DFT results

DFT-HSE06 run on Ta8Au [I4/mmm], (001) surface, 3.4 Å film finished: computed band-gap energy = 0.00 eV
PBEsol+D3 run on Ag3ICl2Br6 [C2/m] (remark: doubtful: it includes the strain energy of another functional's geometry) finished: mixing energy relative to AgIBr2 and AgClBr2 in the C2/m structure = 6.716 meV per atom
DFT-HSE06 run on La3Ir3Ga2 [Cmcm], (010) surface, 11.8 Å film finished: density of states within about 0.2 eV of the Fermi energy = 0.401 states/eV per atom
DFT-r2SCAN run on ZrW4Mo5 [P4/mmm], (101) surface, 6.2 Å film finished: surface energy = 3.47 J/m2
SevenNet-l3i5 (machine-learned potential) run on YCo2Zn [R3m], (11-20) surface, 6.0 Å film finished: surface energy = 1.48 J/m2
PET-OMat-S (machine-learned potential) run on Sr2Au3CuGa4 [C222], Ge-for-Ga substitution (site 1 of 3), 1 in 12 finished: substitutional energy = 0.16 eV
DFT-HSE06 run on rock-salt hafnium carbide [Fm-3m], Ag-for-Hf substitution, 1 in 16 (remark: doubtful: it includes the strain energy of another functional's geometry) finished: substitutional energy = 8.11 eV
DFT-r2SCAN run on InAl5N3As3 [Cm], Se-for-As substitution (site 2 of 3), 1 in 9 finished: computed gap between the highest occupied and lowest unoccupied levels = 0.000 eV
DFT-HSE06 run on cotunnite hafnium oxide, Re-for-Hf substitution, 1 in 8 (remark: doubtful) finished: substitutional energy = 8.11 eV
DFT-HSE06 run on KAgCO3 (potassium silver carbonate) [Ibca], F-for-O substitution (4-fold site), 1 in 12 finished: a-axis length = 5.874 Å, lattice constant b = 6.109 Å, c-axis length = 21.15 Å, mean separation between the doped site and its nearest neighbour (NN) = 1.382 Å, ΔV/V (per-atom volumes) = 4.086 %
PET-OMat-S (machine-learned potential) run on RuNi2Cu [R3m], (11-20) surface, 3.8 Å film finished: surface energy = 2.28 J/m2
DFT-PBEsol run on Ba2OHI, (100) film, about 12 Å thick (on the ordered crystal's own axes), with Pb for the outermost Ba finished: ionization energy = 4.65 eV